First-principles data

BEEF-vdW run on Pd9Ta2V (space group P4/mmm), neutral N interstitial defect (N_{i}), 24-atom supercell (remark: not the ground state) finished: average DOS within approximately ±0.4 eV of the Fermi level = 0.685 states/eV per atom, spin polarisation of the electronic states near the Fermi level = 31.48 %, total spin magnetic moment of the cell = 4.022 Bohr magnetons, highest spin moment of any atom = 1.761 Bohr magnetons
r2SCAN run on Li4Be2SnGe (space group P-4m2) finished: volume per atom = 13.5 Å³/atom
r²SCAN+D3(BJ) run on As2Te3 (arsenic telluride) (space group P-1), substitutional S on the As site (SAs), site fraction 1/18 finished: energy of substitution = 0.89 eV
HSE06 run on Zr4TaN4 (space group I4/m), (001) surface, 4.6 Å film finished: E_vac − EF = 2.74 eV
r2SCAN run on K4Ag2Au2Se3S (space group Imm2) finished: mean separation ⟨d⟩ between selenium and its 3 closest neighbors = 2.596 Å
r2SCAN run on CoPt3 (space group Pm-3m), Mg substituting for Pt, 1 in 24 finished: average DOS within approximately ±0.4 eV of the Fermi level = 0.743 states/eV per atom, spin polarisation of the electronic states near the Fermi level = -21.84 %, highest spin moment of any atom = 2.264 Bohr magnetons
LDA run on C2HfSi (010) surface (space group Pmc21), 12.4 Å thick film finished: EA = 3.81 eV
r2SCAN run on TiTe (space group Pnma), Br substituting for Te, 1 in 16 finished: average DOS within approximately ±0.4 eV of the Fermi level = 0.665 states/eV per atom
PET-OMat-S (machine-learned potential) run on Cu6La2P3 (space group P-62m) (remark: without LO-TO splitting) finished: highest optical phonon frequency at Γ = 299 cm⁻¹
r2SCAN run on MnPt2Ag (space group P4/mmm), neutral Ag-on-Mn antisite, 32-atom cell finished: avg. 1NN radial relaxation around the defect (+ outward, − inward) = 0.033 Å, max. displacement of host atoms = 0.059 Å
PBEsol run on As4Cd6K3P2Rb3 (space group C2/m) finished: enthalpy of formation = -0.36 eV atom⁻¹
r2SCAN run on AuZnZr2 (110) surface (space group P4/mmm), 8.7 Å thick film finished: mean nearest-neighbour distance = 2.859 Å, vertical distance between the film's topmost and bottommost nuclei = 6.598 Å, minimum distance between any two atoms = 2.832 Å
r2SCAN run on ordered Si0.5Ge0.5 (space group Pmm2) finished: cell parameter a = 3.926 Å, unit cell dimension b = 15.70 Å, unit-cell edge length c = 5.545 Å
BLYP run on P3RbZn4 (space group R-3m), substitutional Si on the P site (SiP) (4-fold site), site fraction 1/12 (remark: doubtful: the moment doesn't fit the electron count, so bands are partly filled on this k-mesh) finished: total spin magnetic moment of the cell = 0.557 Bohr magnetons, highest spin moment of any atom = 0.072 Bohr magnetons
LDA run on Sb2Te3 (antimony telluride) (space group Fdd2), (110) face, 9.5 Å thick film finished: EA = 4.23 eV
LDA run on ordered W0.5Mo0.5S2 (space group Pc), two-dimensional crystal, 2-layer slab finished: IP = 5.68 eV